trigonal Mo-Ir-Pt compound MoIr<sub>2</sub>Pt<sub>6</sub> (space group P-31m) was studied in r2SCAN, where its magnetic moment equals 0.0 μ_B/atom. Within r2SCAN, quadruple perovskite V<sub>4</sub>Cu<sub>3</sub>YO<sub>12</sub> is found to have a magnetic moment of 0.1 μ_B/atom. Within r2SCAN, rhombohedral rubidium scandium titanium nitride (RbSc<sub>3</sub>Ti<sub>3</sub>N<sub>7</sub>) (space group R3m) is found to have a magnetic moment of 0.0 μ_B/atom. Within r2SCAN, KCr15S24 (space group P2) (remark: the magnetic order is undecided) is found to have a magnetic moment of 0.9 μ_B/atom. monoclinic GaBrCl (space group C2/m) was studied in rev-vdW-DF2, where its magnetic moment equals 0.0 μ_B/atom. monoclinic Al<sub>2</sub>H<sub>6</sub>B<sub>3</sub>C<sub>3</sub>P<sub>5</sub>O<sub>20</sub> (space group Cc) was studied in HSE06, where its magnetic moment equals 0.0 μ_B/atom. Within r2SCAN, rhombohedral zirconium beryllium carbide (Zr<sub>2</sub>Be<sub>2</sub>C<sub>3</sub>) (space group R-3m) is found to have a magnetic moment of 0.0 μ_B/atom. monoclinic tin molybdenum oxide (Sn<sub>2</sub>MoO<sub>7</sub>) (space group P2<sub>1</sub>/c) was studied in r2SCAN+rVV10, where its magnetic moment equals 0.0 μ_B/atom. triclinic lanthanum copper iridium oxide (La<sub>16</sub>CuIr<sub>7</sub>O<sub>48</sub>) (space group P-1) was studied in r2SCANh (remark: the magnetic order is undecided), where its magnetic moment equals 0.1 μ_B/atom. trigonal actinium oxide (Ac<sub>2</sub>O<sub>3</sub>) (space group P-3m1) was studied in r2SCAN+rVV10, where its magnetic moment equals 0.0 μ_B/atom. Within r2SCAN+rVV10, monoclinic potassium aluminum telluride (KAlTe<sub>2</sub>) (space group C2/c) is found to have a magnetic moment of 0.0 μ_B/atom. Within PBEsol, SnGeO3 (space group R-3) is found to have a magnetic moment of 0.0 μ_B/atom. triclinic Ta-Ir-Pt-Sn compound Ta<sub>6</sub>Ir<sub>2</sub>Pt<sub>5</sub>Sn<sub>7</sub> (space group P1) was studied in r2SCAN, where its magnetic moment equals 0.0 μ_B/atom. Within r2SCAN, tetragonal Ca<sub>15</sub>EuO<sub>32</sub> (space group I4/mmm) (remark: the magnetic order is undecided) is found to have a magnetic moment of 0.1 μ_B/atom. Within r2SCAN+rVV10, Li2Ni12As7 (space group P-6) is found to have a magnetic moment of 0.0 μ_B/atom. Within r2SCAN, triclinic AuAgCuNa<sub>2</sub>KAs<sub>2</sub> (space group P-1) is found to have a magnetic moment of 0.0 μ_B/atom. monoclinic Al<sub>2</sub>Ag<sub>3</sub>Si<sub>3</sub>BO<sub>12</sub> (space group C2) was studied in HSE06, where its magnetic moment equals 0.0 μ_B/atom. Within r2SCAN+rVV10, MoHg7As7P6 (space group R3) (remark: the magnetic order is undecided) is found to have a magnetic moment of 0.1 μ_B/atom. tetragonal Mn-Fe-Os-Ir compound MnFeOsIr<sub>2</sub> (space group I4mm) was studied in r2SCAN, where its magnetic moment equals 0.0 μ_B/atom. Within r2SCAN, trigonal magnesium scandium zirconium nitride (MgScZrN<sub>3</sub>) (space group P3<sub>1</sub>12) is found to have a magnetic moment of 0.0 μ_B/atom. NbTcO4 (space group Pbcn) was studied in r2SCAN, where its magnetic moment equals 0.0 μ_B/atom. Within r2SCAN+rVV10, orthorhombic Hf<sub>12</sub>CsSb<sub>4</sub>Te<sub>4</sub> (space group Cmmm) is found to have a magnetic moment of 0.0 μ_B/atom. YCuSeS (space group Pnma) was studied in r2SCAN, where its magnetic moment equals 0.0 μ_B/atom. Within r2SCAN, monoclinic Ni<sub>7</sub>BeSe<sub>15</sub>S (space group Cm) is found to have a magnetic moment of 0.0 μ_B/atom.